DFT results

crystal; space group; system; theory; remark; result
MgZnSi2O6; C2/c; -; DFT (PBEsol); -; static dielectric constant 7.3
TaWMo2 (010); Cmm2; film thickness 6.8 Å; DFT-LDA; doubtful: it includes the strain energy of another functional's geometry; surface energy 3.51 J/m2
ScInN2; C2/m; (010) surface, 6.5 Å film; DFT (PBE); -; "mean distance to the nearest neighbour 2.130 Å; distance between the film's outermost nuclei 5.037 Å; shortest distance between two atoms 2.032 Å"
HfZrTi2O8; C222; -; DFT (PBE); -; "density 5.228 g/cm³; mean distance to the nearest neighbour 1.999 Å; lattice constant a 5.544 Å; lattice constant b 10.20 Å; lattice constant c 5.544 Å; mean distance from Hf to its 6 nearest neighbours 2.082 Å"